First-principles data

DFT (PBE) run on Sc2InN3 (P-3m1), Pb substituting for In, 1 in 6 finished: cell length a = 3.257 Å, c = 15.92 Å, average distance from the dopant site to its 6 nearest neighbors = 2.419 Å, relative variation of the volume per atom = 1.361 %
WC run on InBi (1 0 0) surface (#129), thickness t = 7.5 Å finished: density of states within about 0.2 eV of the Fermi energy = 0.576 states/eV per atom
DFT (PBEsol) run on Zr₃GeO₈ (#121), vanadium substituting for Zr (8-fold site), substituted fraction x = 1/6 finished: cell length a = 4.980 Å, c = 10.19 Å, average distance from the dopant site to its 8 nearest neighbors = 2.108 Å, relative variation of the volume per atom = -3.169 %
DFT (PBEsol) run on SnSi3 (C2/m), (100) surface, 9.9 Å film, hydrogen-capped finished: calculated smallest direct gap = 0.933 eV
RPBE run on ordered HgTe₀.₅Se₀.₅ (#115) finished: atomic volume = 35 Å^3/atom
BLYP+D3 run on ordered Ga₀.₅Al₀.₅Sb (11-20) surface (#156), thickness t = 8.8 Å finished: conduction band minimum below the vacuum level = 3.4 eV
r2SCAN meta-GGA run on TiSi, thin film exposing the (010) face, about 7 Å thick, with copper in place of the outermost silicon finished: density of states within about 0.2 eV of the Fermi energy = 0.788 states/eV per atom, degree of spin polarisation around E_F = 8.46 %, highest spin magnetic moment among all atomic sites = 0.676 μB
WC run on Au₅Ag (1 0 0) surface (#12), thickness t = 7.2 Å finished: density of states within about 0.2 eV of the Fermi energy = 0.365 states/eV per atom
DFT (PBE) run on LaFePtSi2 (I-4m2), (100) surface, 4.1 Å film (remark: doubtful) finished: E_vac − E_F = 3.8 eV
DFT-LDA run on Be₂Cd₂HgTe₅ (11-20) surface (#160), thickness t = 6.4 Å finished: E_surf = 0.3 J/m^2
r2SCAN meta-GGA run on ZrScAg₆ (#187) finished: enthalpy of formation = -0.1 eV/atom
PBE+D3(BJ) run on NiBr₂ (#166), free-standing 2D crystal, 4-layer finished: cleavage energy = 0.3 J/m^2
DFT (PBEsol) run on GaVC₂ (#160), neutral vanadium antisite on the Ga site, 28-atom supercell finished: mean outward relaxation of the nearest neighbours around the defect = -0.097 Å, largest displacement magnitude among host-lattice atoms = 0.111 Å
DFT-LDA run on ordered Ge₀.₃₇₅Si₀.₆₂₅ (#6), Sb_{Ge} defect (site 2 of 3), substituted fraction x = 1/12 (remark: doubtful: it includes the strain energy of another functional's geometry) finished: ΔE_sub = 0.8 eV
DFT (PBEsol) run on MgZnCdO₃ (#8) finished: effective mass of electrons = 0.19 m0
TPSS run on MoCr₂Si₆ (#21), neutral V_{Mo} defect, 36-atom simulation cell, with respect to the elemental phases (remark: doubtful: it includes the strain energy of another functional's geometry) finished: formation energy = 3.3 eV